Task: estimate the r²SCAN result for CdGeN2 [Pca21].
Answer: heat of formation -0.10 eV/atom